Computed values

Task: estimate the DFT (PBEsol) result for Pb2ZrTiO6 (R3m) (+1% biaxial strain in the (0001) plane).
Answer: calculated lowest direct bandgap 2.672 eV